## PdNiGe [#129], (001) surface plane, 18.6 Å slab
GGA-PBEsol results
mean distance to the nearest neighbour: 2.408 Å
distance between the film's outermost nuclei: 16.52 Å
shortest distance between two atoms: 2.354 Å